Computed values

## initially bare Si0.5Ge0.5(100)-p(2×2) with buckled dimers after adsorption of 9.8 Br per nm², reaction 1/2 Br2(g) → Br(surface), simulation cell with a 1.23 nm² cross-section parallel to the surface
HSE06//r²SCAN+rVV10 results
remark: r2SCAN+rVV10 missed its lab check on metals; a rebuilt layer, which a real surface needn't reach; one random arrangement of the alloy
cumulative average reaction energy up to this coverage, starting from zero: -1.56 eV
mean ΔE_rxn from 8.2 nm⁻² up to this coverage: -1.04 eV

## amorphous Ga2O3, O atom (bonded to 4 Ga; to 3 Ga without the defect; 3.49 Å from the defect) at an O vacancy with one H 2.9 Å away (charge -1; as H on metal; the missing O was bonded to 3 Ga; the metals nearest to the vacant site are Ga at 1.3 Å, Ga at 1.6 Å, Ga at 2.6 Å, Ga at 3.5 Å and Ga at 3.5 Å)
r2SCAN results
remark: such values missed their lab check; a learned potential made the glass; metals trap two of the electrons
¹⁷O quadrupole coupling constant (C_Q): 2.61 MHz
quadrupolar asymmetry parameter ηQ: 0.64